Calculated properties

Crystal	Symmetry	Method	Result
Pd$_{4}$Au$_{3}$Pb	I4/mmm	r2SCAN	average QTAIM charge of Pd -0.03 e; average QTAIM charge of Au -0.19 e; average QTAIM charge of Pb 0.70 e
HfCoRu$_{2}$B	P4/mmm	r2SCAN	average QTAIM charge of Hf 1.77 e; average QTAIM charge of Co -0.11 e; average QTAIM charge of Ru -0.65 e; average QTAIM charge of B -0.36 e
ThIrSi$_{3}$	I4mm	r2SCAN	average QTAIM charge of Th 1.87 e; average QTAIM charge of Ir -2.35 e; average QTAIM charge of Si 0.16 e
GaTeSe$_{2}$	P1	r²SCAN+rVV10	average QTAIM charge of Ga 1.01 e; average QTAIM charge of Te 0.21 e; average QTAIM charge of Se -0.61 e
CaAg$_{4}$Al$_{6}$	P$\bar{6}$m2	r2SCAN	average QTAIM charge of Ca 1.42 e; average QTAIM charge of Ag -2.01 e; average QTAIM charge of Al 1.11 e
CuAgAu4	Cmmm	r2SCAN	average QTAIM charge of Cu 0.41 e; average QTAIM charge of Ag 0.28 e; average QTAIM charge of Au -0.17 e
Fe$_{3}$Ni$_{13}$	P$\bar{6}$m2	r2SCAN	average QTAIM charge of Fe 0.52 e; average QTAIM charge of Ni -0.12 e
InZr$_{5}$S$_{8}$	Cm	r2SCAN	average QTAIM charge of In 0.72 e; average QTAIM charge of Zr 1.91 e; average QTAIM charge of S -1.28 e
Pb$_{2}$BiFeO$_{6}$	C2/m	r²SCAN+U	average QTAIM charge of Pb 1.42 e; average QTAIM charge of Bi 2.55 e; average QTAIM charge of Fe 1.96 e; average QTAIM charge of O -1.22 e
CsAgSb$_{2}$Cl$_{8}$	P$\bar{1}$	r²SCAN+rVV10	average QTAIM charge of Cs 0.89 e; average QTAIM charge of Ag 0.60 e; average QTAIM charge of Sb 1.67 e; average QTAIM charge of Cl -0.60 e
C$_{10}$H$_{8}$CoN$_{6}$O$_{4}$S$_{2}$	P$\bar{1}$	r²SCAN+rVV10	average QTAIM charge of Co 1.45 e; average QTAIM charge of C 0.49 e; average QTAIM charge of O -0.64 e; average QTAIM charge of N -0.96 e; average QTAIM charge of H 0.19 e; average QTAIM charge of S 0.22 e
Hf5Zn	P4/mmm	r2SCAN	average QTAIM charge of Hf 0.23 e; average QTAIM charge of Zn -1.16 e
Rb$_{3}$ScBi$_{2}$	Ibam	r²SCAN+rVV10	average QTAIM charge of Rb 0.72 e; average QTAIM charge of Sc 1.50 e; average QTAIM charge of Bi -1.83 e
Fr$_{2}$Hg$_{3}$Te$_{2}$	C2/m	r²SCAN+rVV10	average QTAIM charge of Fr 0.77 e; average QTAIM charge of Hg -0.04 e; average QTAIM charge of Te -0.70 e
silver(I) telluride (Ag$_{2}$Te)	P42$_{1}$2	r²SCAN+rVV10	average QTAIM charge of Ag 0.11 e; average QTAIM charge of Te -0.21 e
AlGe	P$\bar{1}$	r2SCAN	average QTAIM charge of Al 1.71 e; average QTAIM charge of Ge -1.71 e
La2TcPt3Si4	P-4m2	r2SCAN	average QTAIM charge of La 1.62 e; average QTAIM charge of Tc -0.44 e; average QTAIM charge of Pt -1.75 e; average QTAIM charge of Si 0.61 e
barium iodide (BaI$_{2}$)	P$\bar{6}$2m	r²SCAN+rVV10	average QTAIM charge of Ba 1.52 e; average QTAIM charge of I -0.76 e
Ag$_{2}$Au$_{8}$Zn$_{3}$	Cmmm	r2SCAN	average QTAIM charge of Ag 0.22 e; average QTAIM charge of Au -0.31 e; average QTAIM charge of Zn 0.67 e
Ca$_{3}$BiO$_{3}$Cl$_{3}$	Pnma	r2SCAN	average QTAIM charge of Ca 1.61 e; average QTAIM charge of Bi 1.74 e; average QTAIM charge of O -1.36 e; average QTAIM charge of Cl -0.83 e
C$_{14}$H$_{12}$CoN$_{2}$O$_{10}$	P$\bar{1}$	r²SCAN+rVV10	average QTAIM charge of N -1.31 e; average QTAIM charge of H 0.39 e; average QTAIM charge of Co 1.43 e; average QTAIM charge of C 0.65 e; average QTAIM charge of O -1.25 e
Cr$_{3}$Te$_{4}$	C2/m	r²SCAN+rVV10	average QTAIM charge of Cr 0.97 e; average QTAIM charge of Te -0.73 e
Li5Pd6Sn	Cmmm	r2SCAN	average QTAIM charge of Li 0.85 e; average QTAIM charge of Pd -0.81 e; average QTAIM charge of Sn 0.63 e
Ta$_{3}$Mn$_{2}$Rh	P4/mmm	r2SCAN	average QTAIM charge of Ta 0.85 e; average QTAIM charge of Mn -0.70 e; average QTAIM charge of Rh -1.16 e
BiCu$_{2}$O$_{2}$(PO$_{4}$)	Pnma	r²SCAN+U	average QTAIM charge of Bi 1.99 e; average QTAIM charge of Cu 1.26 e; average QTAIM charge of P 3.86 e; average QTAIM charge of O -1.40 e
UH2Te	Pmmn, no. 59	r2SCAN	average QTAIM charge of U 1.88 e; average QTAIM charge of H -0.55 e; average QTAIM charge of Te -0.79 e
MnPt$_{2}$Cu$_{6}$	C2/m	r2SCAN	average QTAIM charge of Mn 0.92 e; average QTAIM charge of Pt -0.79 e; average QTAIM charge of Cu 0.11 e
Ga2Te5	I4/m	r²SCAN+rVV10	average QTAIM charge of Ga 0.68 e; average QTAIM charge of Te -0.27 e
TiCuZn$_{6}$	P4/mmm	r2SCAN	average QTAIM charge of Ti 1.19 e; average QTAIM charge of Cu -0.22 e; average QTAIM charge of Zn -0.16 e
SmPt4In	F-43m, no. 216	r2SCAN	average QTAIM charge of Sm 1.71 e; average QTAIM charge of Pt -0.60 e; average QTAIM charge of In 0.69 e
MnSn$_{3}$	Cmce	r2SCAN	average QTAIM charge of Mn 0.37 e; average QTAIM charge of Sn -0.12 e
Sr$_{2}$Pt$_{7}$AlP$_{3}$	I$\bar{4}$m2	r2SCAN	average QTAIM charge of Sr 1.41 e; average QTAIM charge of Pt -0.62 e; average QTAIM charge of Al 2.08 e; average QTAIM charge of P -0.18 e